DFT results

1. Au₂RbCsCl₂F₄ (Cm): rev-vdW-DF2 formation energy per atom -1.58 eV per atom
2. HgCu₂GeS₃Te (Cm): HSE12s electron band mass 0.14 mₑ
3. Bi₄O₄TeS (Cmmm): LDA (remark: doubtful: the gap is so narrow that the bands may be inverted) directionally averaged hole effective mass (harmonic mean) 0.463 mₑ
4. Zr4W (I4/m), on the lattice of Ti4W: HSE06 calculated E_gap 0.00 eV
5. ScCsS₂ (R3̄m): TASK electron band mass 0.68 mₑ
6. PtV₃N (Pmmm): MACE-MPA-0 (machine-learned potential) formation energy per atom -0.79 eV per atom
7. SrS₂ (Immm): PBEsol on HSE06 bands with spin–orbit coupling spherically averaged electron mobility μ_n (300 K) 19.01 cm²/(V s)
8. CsFr₃Br₄Cl₄ (Amm2): HSE06 formation energy per atom -1.42 eV per atom